DFT results

Al self-interstitial diffusion along the Σ5(210)[001] symmetric tilt grain boundary of CsCl-type NiAl by RPBE (remark: not checked against measurements) => migration barrier Em, [001] direction 0.83 eV
reactant complex of the gas-phase reaction HfCp2Cl2 + SiH3NHSiH3 → Hf(N(SiH3)2)CpCl2 + CpH, singlet; second reactant: a molecular model of an imide bridge; surface modeled: silicon nitride by r²SCAN-D4//ωB97X-D3(BJ) (remark: not checked against measurements) => enthalpy at 298 K with respect to the infinitely separated reactants -25.4 kJ/mol
HfF4(100) with one added HfF4 unit, reaction Hf(CH3)2* + F* + CH4(g) → Hf(CH3)3* + HF(g) at the added Hf atom (originally bonded to 6 F), 1.52 nm² cell by r²SCAN+rVV10 (remark: not checked against measurements) => reaction energy ΔE for taking up the ligand 2.73 eV
hydrogen-terminated Si(111) surface with one H atom bonded to each topmost Si, reaction Si-H* + ZrCl4 → Si-ZrCl3* + HCl (ligand exchange on a hydrogen-ended surface), in-plane supercell area of 1.15 nm² by transition-state theory on HSE06-D3(BJ)//r²SCAN+rVV10 with a ωB97M-V cluster correction (remark: not checked against measurements) => base-10 logarithm of the forward reaction rate (s⁻¹ per vacant site) for the gaseous reactant at 1 Torr and 100 °C -20.5, base-10 logarithm of the forward reaction rate (s⁻¹ per vacant site) for the gaseous reactant at 1 Torr and 200 °C -15.8, base-10 logarithm of the forward reaction rate (s⁻¹ per vacant site) for the gaseous reactant at 1 Torr and 300 °C -12.8, base-10 logarithm of the forward reaction rate (s⁻¹ per vacant site) for the gaseous reactant at 1 Torr and 400 °C -10.6, log10 k for the surface reaction of the adsorbed reactant (k in s⁻¹, 100 °C) -15.8, log10 k for the surface reaction of the adsorbed reactant (k in s⁻¹, 200 °C) -9.8
amorphous indium gallium oxide with an atomic In:Ga ratio of 1:5, Ga atom (bonded to 4 O at 1.83 to 1.95 Å), defect-free, melt-quenched sample 2 by LAK on r²SCAN geometries (remark: such values missed their lab check; a learned potential made the glass) => gallium-71 quadrupolar coupling C_Q 22.0 MHz
Ge [Fd-3m], in shear on (001) along [100], other stresses relaxed by r2SCAN => modulus of rigidity at low strain 67 GPa
lone Sr atom on a substrate-free pristine 1H-WS2 single layer by r²SCAN+rVV10 (remark: this method missed its lab check) => maximum binding energy over all sites, relative to the free atom (positive = bound) 1.25 eV, transition-state energy for penetration relative to the free atom 6.99 eV, energy relative to bulk Sr at its deepest site 0.72 eV, energy relative to bulk Sr at the transition state for passing through 8.97 eV
zinc-blende Si0.5Ge0.5, V_Si, ordered alloy, total magnetic moment 1 μB for q = +1 and 0 μB for q = 0 by HSE06 (remark: the spin is unsure; a lower electronic state was found; such values missed their lab check) => effective phonon energy ħΩ in charge state +1, along the +1/0 configuration coordinate 7 meV, Franck–Condon shift dFC in charge state 0, from the geometry of charge state +1 0.23 eV, Huang-Rhys parameter for charge state 0, from the relaxed geometry of charge state +1 24, effective phonon energy ħΩ in charge state 0, along the +1/0 configuration coordinate 10 meV, luminescence band width at 0 K for capture of an electron by the defect with charge +1 0.10 eV
OH-terminated amorphous SiO2 (4.1 OH nm⁻²), reaction C2H2N3* + H2 → triazole + H* at a full inhibitor layer of 1,2,4-triazole (bound by triazole + OH* → C2H2N3* + H2O; 3.4 per nm²), A = 1.45 nm² per cell by r²SCAN+rVV10 (remark: one patch of a glass that a learned potential made; the slab has a lower form) => dTS(H–N) of the bond formed in the reaction 1.24 Å, dTS(H–Si) of the bond formed in the reaction 1.71 Å, transition-state distance of the cleaved H-H bond 1.04 Å, dTS(N–Si) of the bond cleaved in the reaction 1.86 Å, lower limit on the imaginary-mode wavenumber at the TS 927 cm-1, zero-point correction to the activation energy measured from the separated reactants 0.15 eV
rutile TiO2 with 1 Sn for Ti in 8 formula units, (101) film clamped to the lattice of SnO2, space group P1, the ideal rutile cell's axes, single domain at 0 K and fixed strain by LDA (remark: the same calculation in r2SCAN+rVV10 missed its lab check; for one orientation of the dopants; the cell is polar, so this may be a frozen ferroelectric's response; undoped rutile TiO2 comes out much too soft) => minimum eigenvalue of the total (electronic + ionic) dielectric tensor 71.9, middle principal value of the diagonalised static permittivity tensor 96.8, largest eigenvalue of the static dielectric tensor 142
one hydrogen atom at an oxygen vacancy site in amorphous InGaZnO4 with a low density of 5.53 g/cm³, Fermi energy set to the CBM, with respect to ½O2 and ½H2 by HSE06 (relaxed in HSE06) (remark: a learned potential made the glass; not checked against measurements; some of its traps are shallow in r2SCAN, and may ionise in a larger cell) => formation energy spread (1σ) over sites at charge -1 0.47 eV
amorphous indium gallium oxide with an atomic In:Ga ratio of 1:2, O atom (bonded to 2 In and 2 Ga; 2.70 Å from the defect) at interstitial H (charge +1; as a hydroxyl; nearest metals Ga at 2.4 Å, In at 2.5 Å, Ga at 2.6 Å, In at 2.7 Å and Ga at 2.8 Å) by HSE06 on r²SCAN geometries (remark: such values missed their lab check; a learned potential made the glass) => ¹⁷O quadrupole coupling constant (C_Q) -2.73 MHz
OH-terminated amorphous Al2O3 (7.2 OH nm⁻²), reaction O-H* + MoO2Br2 → O-MoOBr2(OH)*, A = 1.11 nm² per cell by optB88-vdW//r²SCAN+rVV10 (remark: r2SCAN+rVV10 missed its lab check on barriers; one patch of a glass that a learned potential made; the slab has a lower form) => ΔETS (vs. separated reactants) -0.75 eV
Pca2₁ HfO2 with 6.25% Ce on the cation sites, in-plane lattice fixed to the polar phase's (001) plane at -2% biaxial strain, most stable orientation of this phase, one Hf30Ce2O64 special quasirandom structure by r²SCAN+rVV10 => ECN of Ce 6.6, average length of bonds to Ce 2.258 Å, ECN of Hf 6.8, average length of bonds to Hf 2.132 Å, ECN of O 3.4, average length of bonds to O 2.136 Å
amorphous In-Ga-Zn oxide (In:Ga:Zn = 2:1:1), O atom (bonded to 4 In at 2.14 to 2.42 Å), defect-free, quenched sample 6 by r²SCAN with semicore states (remark: such values missed their lab check; a learned potential made the glass) => ¹⁷O quadrupole coupling constant (C_Q) -3.10 MHz
(1 1 -2 12)[1-100] symmetric tilt grain boundary of hcp Ru by PBEsol + Landauer transport (remark: the same calculation in r2SCAN missed its lab check) => specific resistance (resistance × area) 0.674 fΩ m², mean electron reflectivity 53.7 %, Landauer conductance divided by cross-sectional area 0.7967 ×10¹⁵ S/m²